Calculated properties

DFT (r2SCAN) gives ScIn3O6 (space group Pmn21) an average ε_∞ of 5.037 and an isotropically averaged refractive index n(λ → ∞) of 2.244.
DFT-PBEsol gives InAl4Sb5 (space group I-4m2) (-2.4% biaxial strain in the (001) plane) (remark: doubtful) an average ε_∞ of 12.63 and an isotropically averaged refractive index n(λ → ∞) of 3.554.
r2SCAN+D3(BJ)-ATM gives LaGaOSe2 (space group Pbcm) an average ε_∞ of 7.337 and an isotropically averaged refractive index n(λ → ∞) of 2.709.
r2SCAN+D3(BJ)-ATM predicts that Ga3AlP2As2 (space group P3m1) (+2.4% uniaxial strain along [1-100], other dimensions held) (remark: doubtful) has an average ε_∞ of 9.650 and an isotropically averaged refractive index n(λ → ∞) of 3.106.
r2SCAN+D3(BJ) gives KMgZnBO3Br2 (space group R3) an average ε_∞ of 2.419, an isotropically averaged refractive index n(λ → ∞) of 1.556 and an extraordinary minus ordinary refractive index of 0.017.
r2SCAN+D3(BJ)-ATM gives Ga3InN4 (space group R3m) (remark: doubtful) an average ε_∞ of 6.250 and an isotropically averaged refractive index n(λ → ∞) of 2.500.
DFT-PBEsol gives K2AlGaS4 (space group C2) an average ε_∞ of 3.785 and an isotropically averaged refractive index n(λ → ∞) of 1.946.
DFT (r2SCAN) gives In2AlGaSe4 (space group P1) (-1.6% biaxial strain in the (001) plane) an average ε_∞ of 8.771 and an isotropically averaged refractive index n(λ → ∞) of 2.962.
r2SCAN+D3(BJ) gives LaNbO4 (space group I41/a) an average ε_∞ of 4.328, an isotropically averaged refractive index n(λ → ∞) of 2.080 and an extraordinary minus ordinary refractive index of -0.049. When LaNbO4 (fergusonite, C2/c) is measured, the refractive index is 2.094 (single crystal, middle principal value).
GAM gives Cs2SnF3Br (space group I4mm) an average ε_∞ of 2.719, an isotropically averaged refractive index n(λ → ∞) of 1.649 and an extraordinary minus ordinary refractive index of -0.068.
DFT-PBEsol predicts that Tl2AsPF8 (space group C2) has an average ε_∞ of 2.684 and an isotropically averaged refractive index n(λ → ∞) of 1.638.
DFT-PBEsol gives Ca5Au2O8 (space group I4/mmm) (remark: doubtful) an average ε_∞ of 4.852 and an isotropically averaged refractive index n(λ → ∞) of 2.203.
DFT-PBEsol gives Fr2RbBiH6 (space group Fm-3m) an average ε_∞ of 4.525, an isotropically averaged refractive index n(λ → ∞) of 2.127 and an extraordinary minus ordinary refractive index of 0.000.
DFT (r2SCAN) gives KYS2 (space group P-3m1) an average ε_∞ of 4.359, an isotropically averaged refractive index n(λ → ∞) of 2.088 and an extraordinary minus ordinary refractive index of -0.230.
DFT (r2SCAN) gives CsKPb2O3 (space group C2) an average ε_∞ of 4.360 and an isotropically averaged refractive index n(λ → ∞) of 2.088.
DFT-PBEsol predicts that CdZnIn4O8 (space group F-43m) (remark: doubtful) has an average ε_∞ of 4.931, an average lattice thermal conductivity at 300 K of 9.559 W/(m·K), a lattice thermal conductivity (κ_xx + κ_yy + κ_zz)/3 at 300 K with one isotope per element of 9.635 W/(m·K) and an isotropically averaged refractive index n(λ → ∞) of 2.221.